First-principles data

DFT (PBEsol) predicts that La5Ga2 in Ibam, no. 72 has a ΔH_f of -0.34 eV atom⁻¹. HSE06 hybrid DFT predicts that InGaAl3As3Sb2 in C222, no. 21 has a ΔH_f of -0.39 eV atom⁻¹. HSE06 hybrid DFT gives V4InC2Sb in P-6m2, no. 187 (remark: doubtful: it includes the strain energy of another functional's geometry) a ΔH_f of -0.41 eV atom⁻¹. DFT (PBEsol) gives Zr3Co4Si4 in Immm a ΔH_f of -0.91 eV atom⁻¹. r2SCAN meta-GGA predicts that In3AlAs2Sb2 in R3m has a ΔH_f of -0.28 eV atom⁻¹. HSE06+D3(BJ) gives a sheet of W2Mo3S2Se8 in Cm, no. 8 (1-layer) (remark: doubtful: it includes the strain energy of another functional's geometry) a ΔH_f of -0.61 eV atom⁻¹. HSE06 hybrid DFT predicts that Mg3Zr2TaZn3Sn3 in P-1, no. 2 has a ΔH_f of -0.19 eV atom⁻¹. optB88-vdW predicts that BaAgZn2 in R-3m, no. 166 (remark: doubtful: it includes the strain energy of another functional's geometry) has a ΔH_f of -0.24 eV atom⁻¹. r2SCAN+SOC gives Na3Ba3As2Bi in P-62m (remark: doubtful: it includes the strain energy of another functional's geometry) a ΔH_f of -1.03 eV atom⁻¹. PET-MAD-S 1.6 (machine-learned potential) gives NaAg2Tl3S6 in C2/m, no. 12 a ΔH_f of -0.38 eV atom⁻¹. r2SCAN meta-GGA predicts that Cu2MnSiS4 in I-42m, no. 121 has a ΔH_f of -0.74 eV atom⁻¹. SOGGA predicts that Pb4SnSe3TeS in Pm, no. 6 has a ΔH_f of -0.44 eV atom⁻¹. r2SCAN meta-GGA predicts that Pd3Sn in I4/mmm, no. 139 has a ΔH_f of -0.49 eV atom⁻¹. HSE06 hybrid DFT predicts that Ag2Cu3In in Cm, no. 8 (remark: doubtful: it includes the strain energy of another functional's geometry) has a ΔH_f of 0.03 eV atom⁻¹. DFT (PBEsol) gives Pd6CuZn2 in Fmmm, no. 69 a ΔH_f of -0.33 eV atom⁻¹. HSE06+D3(BJ) predicts that Ag2Au2As3PO8 in Pm, no. 6 (remark: doubtful: it includes the strain energy of another functional's geometry) has a ΔH_f of -0.74 eV atom⁻¹. HSE06 hybrid DFT gives RuIrS4 in P2_1/c, no. 14 (remark: doubtful: it includes the strain energy of another functional's geometry) a ΔH_f of -0.56 eV atom⁻¹. PBEsol+D3 predicts that Ca2ZnCdAs2 in P2/m, no. 10 (remark: doubtful: it includes the strain energy of another functional's geometry) has a ΔH_f of -0.73 eV atom⁻¹. DFT-LDA predicts that RuNiSi in Pnma, no. 62 (remark: doubtful: it includes the strain energy of another functional's geometry) has a ΔH_f of -0.56 eV atom⁻¹. r2SCAN meta-GGA predicts that Hf2Ta6SiGe3 in C2, no. 5 has a ΔH_f of -0.48 eV atom⁻¹. PET-OMat-S (machine-learned potential) predicts that Ta2C in Pnma, no. 62 has a ΔH_f of -0.62 eV atom⁻¹. Measurements on Ta2C (P-3m1) find a formation enthalpy of -210 kJ/mol (298.15 K). r2SCAN meta-GGA gives Pd4NiIn5 in P4/mmm, no. 123 a ΔH_f of -0.47 eV atom⁻¹. r2SCAN+D3(BJ)-ATM gives Mo3WSeS7 in Cm, no. 8 (remark: doubtful: it includes the strain energy of another functional's geometry) a ΔH_f of -1.01 eV atom⁻¹. WC gives HfCu2In in Fm-3m, no. 225 (remark: doubtful: it includes the strain energy of another functional's geometry) a ΔH_f of -0.19 eV atom⁻¹. rev-vdW-DF2 gives Pd5Sn in Cmmm, no. 65 (remark: doubtful: it includes the strain energy of another functional's geometry) a ΔH_f of -0.25 eV atom⁻¹. SevenNet-l3i5 (machine-learned potential) predicts that Zr3Au3Cu2 in P-62m (remark: doubtful: it relaxed to a cell whose proportions differ from the given one's by over 8%) has a ΔH_f of -0.41 eV atom⁻¹. DFT-LDA predicts that Fe4Al3 in I4/mmm, no. 139 (remark: doubtful: it includes the strain energy of another functional's geometry) has a ΔH_f of -0.20 eV atom⁻¹. r2SCAN meta-GGA gives Rb2SrSe2O8 in R-3m, no. 166 a ΔH_f of -1.72 eV atom⁻¹. HSE06 hybrid DFT gives a sheet of SrPbZn2O2S2 in P3m1, no. 156 (1-layer) (remark: doubtful: it includes the strain energy of another functional's geometry) a ΔH_f of -1.28 eV atom⁻¹. PET-MAD-S 1.6 (machine-learned potential) predicts that PdSnTeSe3 in P2_1, no. 4 has a ΔH_f of -0.22 eV atom⁻¹. LAK predicts that KScSe2 in P-3m1, no. 164 (remark: doubtful: it includes the strain energy of another functional's geometry) has a ΔH_f of -1.79 eV atom⁻¹. MACE-MPA-0 (machine-learned potential) gives ZrTaNb9 in Cm, no. 8 a ΔH_f of 0.02 eV atom⁻¹.